Computed values

According to HSE, Re on Al's site in Al7BN8 [Cm] (an ordered alloy, on the 4b site with 4 N neighbours at a mean 1.90 Å) has an E_ZPL (electron capture, initial charge +2) of 2.64 eV, a relaxation energy E_rel (electron capture, initial charge +2) of 1.09 eV, a mean energy of the phonons coupled to electron capture by a center of charge +2 of 64 meV, a lower bound on the Huang–Rhys factor S for electron capture in charge state +2 of 17.0, a classical barrier for nonradiative electron capture in the +2 charge state of 0.55 eV and a luminescence peak if a centre of charge +2 captures an electron radiatively of 1.55 eV.
According to r²SCAN, polar orthorhombic (Pca21) ZrO2 with Ce on 12.5% of the cation sites, with the dopants filling adjacent cation planes in turn, normal to the polar phase's a axis (stress-free, Zr28Ce4O64 cell) has a mean static k value at fixed strain of 28.6, a clamped static relative permittivity along a (long axis) of 23.8, an ε_b at fixed strain (static) of 30.2 and an ε_c at fixed strain (static, polar axis) of 32.0.
At the DFT-LDA level, NaCl-type GaN with 25% Mg and 25% Ge substitution on the cation sublattice (fully relaxed, single Ga₂₄Mg₁₂Ge₁₂N₄₈ SQS) (remark: the same calculation in r2SCAN+rVV10 missed its lab check) shows an energy relative to the wurtzite-type (B4) structure of 511.4 meV per formula unit.
According to GGA-PBEsol, randomly placed Ti atoms on Al sites in RhAl [Pm-3m] (6.1 per 100 lattice sites, or 12% of the Al sites) has a density ρ of 8.25 g/cm³ and a volume change relative to the perfect crystal with the same number of lattice sites (uncertainty at least 0.5 percentage points) of 1.6 %.